Compound & Symmetry & Case & Functional & Result \\
\hline
tetragonal ordered ZrNbTa$_2$Si$_{0.5}$Ge$_{1.5}$ & I4mm, No. 107 & +1.6% uniaxial strain along [001] & PET-OMAD-S (machine-learned potential) & strain energy E$_s$ 3.771 meV per atom; longitudinal stress in uniaxial tension (+) or compression (−) 4.380 GPa \\
cubic potassium hexafluoroantimonate & Fm$\bar{3}$m, No. 225 & +0.5% uniaxial strain along [001] & PET-MAD-S 1.6+D3(BJ) (machine-learned potential) & strain energy E$_s$ 0.098 meV per atom; longitudinal stress in uniaxial tension (+) or compression (−) 0.268 GPa \\
L12 PdCu$_3$ & - & -3% uniaxial strain along [111], other dimensions held & MEAM (force field) & strain energy E$_s$ 9.672 meV per atom; longitudinal stress in uniaxial tension (+) or compression (−) -8.893 GPa \\
Ba2PbTiO6 & Fm-3m & +2% biaxial strain in the (001) plane & PET-OMAD-S (machine-learned potential) & strain energy E$_s$ 9.007 meV per atom; average in-plane stress (tensile positive) 4.977 GPa \\
tetragonal YCu$_2$O$_4$ & I4$_1$/a, No. 88 & +1.5% biaxial strain in the (001) plane & SevenNet-0 (machine-learned potential) & strain energy E$_s$ 3.675 meV per atom; average in-plane stress (tensile positive) 3.429 GPa \\
wurtzite-stannite copper zinc germanium selenide & - & -0.8% biaxial strain in the (100) plane & PET-OMAD-S (machine-learned potential) & strain energy E$_s$ 1.005 meV per atom; average in-plane stress (tensile positive) -0.934 GPa \\
Cd3Zn2Te5 & Cm & -1.6% biaxial strain in the (100) plane & PET-OMAD-S (machine-learned potential) & strain energy E$_s$ 3.414 meV per atom; average in-plane stress (tensile positive) -1.103 GPa \\
scheelite-type scandium vanadate & - & -0.5% biaxial strain in the (001) plane & DFT (PBEsol) & strain energy E$_s$ 0.617 meV per atom; average in-plane stress (tensile positive) -1.751 GPa \\